Simulation summary

In experiments on B (phase not stated) at ambient pressure, the bulk modulus is 178 GPa (measurement temperature between 1 and 300 K). When α-B (space group R-3m) (at 2.5 GPa) is calculated with DFT (PBEsol), the bulk modulus is 228 GPa.
When Sn4Ge7Pb (space group P3m1) is calculated with GFN1-xTB (tight binding), the bulk modulus is 58 GPa.
We ran DFT (PBEsol) on VW3C4 (space group Pmm2) and found that its bulk modulus is 376 GPa.
When In6N3S2O (space group C2/m) is calculated with SevenNet-l3i5 (machine-learned potential) (remark: doubtful: the cell is unstable against strain in DFT), the bulk modulus is 92 GPa.
When GaAlBaO4 (space group P1) is calculated with hybrid DFT (HSE06), the bulk modulus is 82 GPa.
We ran PET-OMAD-S (machine-learned potential) on Cu3Nb (space group I4/mmm) and found that its bulk modulus is 165 GPa.
When WVNb (space group Imma) is calculated with PET-MAD-S 1.6 (machine-learned potential), the bulk modulus is 184 GPa.
When CuPtSc (space group I4mm) is calculated with PET-OMat-S (machine-learned potential), the bulk modulus is 120 GPa.
When TiSc2SrO6 (space group P-3m1) is calculated with DFT (PBEsol), the bulk modulus is 150 GPa.
We ran DFT (PBEsol) on NbSnK2O6 (space group Fm-3m) and found that its bulk modulus is 157 GPa.
We ran PET-MAD-S 1.6+D3(BJ) (machine-learned potential) on ordered RbCd0.5Zn0.5Bi (space group P-6m2) and found that its bulk modulus is 24 GPa.
We ran EAM (force field) on AlCu2Pt (space group P4/mmm) (remark: doubtful: it relaxed to a cell whose proportions differ from the given one's by over 8%) and found that its bulk modulus is 126 GPa.
We ran PET-OMat-S (machine-learned potential) on Al3MoY4 (space group I4/mmm) and found that its bulk modulus is 67 GPa.
We ran PET-OMat-S (machine-learned potential) on Eu3MgSe2Te2 (space group R3m) and found that its bulk modulus is 41 GPa.
We ran PET-MAD-S 1.6 (machine-learned potential) on In4SSe5 (space group C2/m) and found that its bulk modulus is 44 GPa.
We ran DFT (PBEsol) on BeMg2CdTe4 (space group Cm) and found that its bulk modulus is 41 GPa.
We ran DFT (r2SCAN) on Ta2BaO6 (space group P-31m) and found that its bulk modulus is 98 GPa.
When Ba2SrBr5Cl (space group Cm) is calculated with PET-OMAD-S (machine-learned potential), the bulk modulus is 29 GPa.
We ran DFT (PBEsol) on Ta2NbCN2 (space group Cm) and found that its bulk modulus is 335 GPa.
We ran PET-OMAD-S+D3(BJ) (machine-learned potential) on CdSbBr (space group P21/m) (remark: doubtful: this method may have relaxed the cell to another structure than the given one) and found that its bulk modulus is 28 GPa.
When PdIrNb6 (space group I4/mmm) is calculated with PET-OMat-S (machine-learned potential), the bulk modulus is 190 GPa.
When RhCuW2 (space group Pmm2) is calculated with DFT (PBEsol), the bulk modulus is 285 GPa.
We ran DFT (PBEsol) on ordered Ca2MgSb1.5As0.5 (space group Cm) and found that its bulk modulus is 39 GPa.
We ran PET-OMAD-S (machine-learned potential) on NbAlO4 (space group P2/c) and found that its bulk modulus is 205 GPa.